Calculated properties

According to PBEsol, a (010) slab of Fe5Ir [Cmmm] (17.3 Å thick film) has an average DOS within approximately ±0.2 eV of the Fermi level of 1.157 states/eV per atom, a spin polarization around the Fermi energy of -10.47 % and a maximum local spin moment of 2.986 Bohr magnetons. At the LDA level, MgAgCu2 [I4/mmm] shows an average DOS within approximately ±0.2 eV of the Fermi level of 0.299 states/eV per atom and an average band velocity magnitude at EF of 11.40 10⁵ m/s. At the r²SCAN+SOC level, ordered Hf0.5Zr0.5NbSi [I4mm] shows an average DOS within approximately ±0.2 eV of the Fermi level of 0.451 states/eV per atom. At the HSE06 level, a (001) slab of Hf2TaGe6 [C222] (13.8 Å thick film) shows an average DOS within approximately ±0.2 eV of the Fermi level of 0.385 states/eV per atom. According to MS-PBEl, a (100) slab of CaCoSi [P4/nmm] (17.4 Å thick film) has an average DOS within approximately ±0.2 eV of the Fermi level of 0.675 states/eV per atom. According to PBEsol, TiTe [Pnma] has an average DOS within approximately ±0.2 eV of the Fermi level of 0.683 states/eV per atom. According to r2SCAN, a (100) slab of Nb6WPd [I4/mmm] (11.4 Å thick film) has an average DOS within approximately ±0.2 eV of the Fermi level of 0.994 states/eV per atom. At the HSE03 level, a (110) slab of Y4ScAg5 [P4/mmm] (5.0 Å thick film) shows an average DOS within approximately ±0.2 eV of the Fermi level of 0.914 states/eV per atom. According to r2SCAN, a (11-20) slab of PtNi2Si4 [R-3m] (7.3 Å thick film) (remark: doubtful) has an average DOS within approximately ±0.2 eV of the Fermi level of 0.389 states/eV per atom. At the PBEsol level, a (111) slab of Mg6Si2N [Fm-3m] (14.6 Å thick film) shows an average DOS within approximately ±0.2 eV of the Fermi level of 0.243 states/eV per atom. At the HSE06 level, a (100) slab of IrPdGe2 [Pmn21] (10.9 Å thick film) shows an average DOS within approximately ±0.2 eV of the Fermi level of 0.239 states/eV per atom. According to r2SCAN, CoPtNi5 [R3m] has an average DOS within approximately ±0.2 eV of the Fermi level of 1.048 states/eV per atom, a spin polarization around the Fermi energy of -73.37 % and a maximum local spin moment of 1.939 Bohr magnetons. According to vdW-DF3-opt1, the (10-10) surface of Ca2Au3Zn6 [P-62m] (19.8 Å film) (remark: doubtful) has an average DOS within approximately ±0.2 eV of the Fermi level of 0.394 states/eV per atom. At the PBEsol level, a (11-20) slab of SrNiCu2 [R-3m] (8.2 Å thick film) shows an average DOS within approximately ±0.2 eV of the Fermi level of 0.515 states/eV per atom. According to MS-B86bl, InGa2N2As [Imm2] has an average DOS within approximately ±0.2 eV of the Fermi level of 0.117 states/eV per atom. According to HSE12+SOC, a (110)-oriented film of Sr4ZnIn (roughly 8 Å in thickness, outermost In sites occupied by Al) has an average DOS within approximately ±0.2 eV of the Fermi level of 0.680 states/eV per atom.